bare Ge(100), with buckled dimers (p(2×2)) versus amorphous SiO2 with 4.1 OH per nm², initial uptake of Ge2H6 with no inhibitor, precursor at 10 Pa
functional: transition-state theory on optB88-vdW//r2SCAN+rVV10 (no better than guessing on published processes)
remark: r2SCAN+rVV10 missed its lab check on sticking probabilities; first steps on ideal surfaces, not a film's selectivity; one patch of a glass that a learned potential made; the limits are for a further step that takes 1 s or no time; the slab has a lower form; this approach missed its lab check on selectivity; uptake on bare Ge is rough
log10(uptake rate on bare Ge / uptake rate on SiO2) at 600 °C (lower bound): 3.9
upper bound on log₁₀[r_uptake(bare Ge)/r_uptake(SiO2)] at T = 600 °C: 5.9